Calculated properties

With rVV10, we obtain for C₁₈H₁₅ClF₃NO (P1) (remark: doubtful: the cell isn't fully relaxed) a K_0 of 14 GPa.